Calculated properties

When the random-alloy phase of Ti0.25Zr0.75Si (space group Pnma, orthorhombic) is calculated with r2SCAN, the formation energy is -0.91 eV per atom.

We ran r2SCAN on SrCu2B2O6 (space group I-42m, tetragonal) and found that its formation energy is -2.10 eV per atom.

When Sr6YCrB6O18 (space group R-3, rhombohedral) is calculated with r²SCAN+U, the formation energy is -3.15 eV per atom.

When the random-alloy phase of Hf0.5Ti0.5Si (space group Pnma, orthorhombic) is calculated with r2SCAN, the formation energy is -0.81 eV per atom.

When ordered inverse spinel TiMg2O4 is calculated with r2SCAN, the formation energy is -3.16 eV per atom. Experiment gives TiMg2O4 (Fd-3m) a formation enthalpy of -2164 kJ/mol (298 K).

When ZrCu2F8 (space group I222, orthorhombic) is calculated with r2SCAN, the formation energy is -2.80 eV per atom.

When Au2Y7Te2 (space group Imm2, orthorhombic) is calculated with r2SCAN, the formation energy is -0.97 eV per atom.

We ran r2SCAN on the random-alloy phase of Sc0.75La0.25VO4 (space group I4_1/amd, tetragonal) and found that its formation energy is -3.15 eV per atom.

We ran r2SCAN on the random-alloy phase of GaN0.067P0.933 (space group P6_3mc, hexagonal) and found that its formation energy is -0.48 eV per atom.

When Sc4CON2 (space group I4/mmm, tetragonal) is calculated with r2SCAN, the formation energy is -2.16 eV per atom.

We ran r2SCAN on the random-alloy phase of Cu2Ti0.5La0.5In (space group Fm-3m, cubic) and found that its formation energy is -0.19 eV per atom.

We ran r2SCAN on InZn2AgS4 (space group I-42m, tetragonal) and found that its formation energy is -0.76 eV per atom.

We ran r2SCAN on CaNi2P2 (space group I4/mmm) and found that its formation energy is -0.93 eV per atom.

We ran r2SCAN on gamma-Y2Si2O7 (space group P2_1/c, monoclinic) and found that its formation energy is -3.50 eV per atom.

We ran r²SCAN+rVV10 on Gd2GeAt2 (space group P-3m1, trigonal) and found that its formation energy is -1.24 eV per atom.

When PaICl (space group C2/m) is calculated with r²SCAN+rVV10, the formation energy is -1.40 eV per atom.